{"formula": "shorted metal-ferroelectric-metal structure of Pca2_1 Hf0.5Zr0.5O2(001) with Ti-terminated TiN(111) as top and bottom electrodes", "case": "8 cation planes thick, ordered alloy, rock-salt TiN strained to fit the film, abrupt single-domain model, polarization counted from cubic fluorite, with Ru in place of the metal of the electrode's first plane at its top interface, polarized away from the top interface, at the interface that the polarization points toward", "xc": "r2SCAN+rVV10", "remark": "not checked against measurements; the film became distorted at an interface; the film reconstructed here", "areal density of Zr(film)–Ti(electrode) contacts [per nm²]": 13.9, "shortest distance from a film zirconium atom to an electrode titanium atom [Å]": 2.88, "average Zr(film)–Ti(electrode) bond length [Å]": 3.38}